First-principles data

CaPdIn₅ (#123), neutral palladium vacancy, periodic cell with 28 atoms
functional: HISS
DOS within ~0.4 eV of EF: 0.308 states/eV per atom

CeTiGe (#139)
functional: PBEsol+SOC
calculated band gap Eg: 0.00 eV
expt.: CeTiGe (tetragonal, P4/nmm): band gap = 0 eV (a metal, no gap)